Simulation summary

YAl3O6 [R3], +2.25% uniaxial strain along [0001] by BLYP -> cell volume per atom 10.4 Å³/atom
niobium disulfide [R-3m, #166] by r2SCAN+D3(BJ) -> density of states within about 0.2 eV of the Fermi energy 0.612 states/eV per atom, average band velocity magnitude at EF 4.414 10⁵ m/s
LaCo2Ge2 [I4/mmm, #139] by r2SCAN -> density of states within about 0.2 eV of the Fermi energy 0.701 states/eV per atom
PtIrSi [P4/nmm, #129] by r2SCAN-L -> E_form -0.44 eV atom⁻¹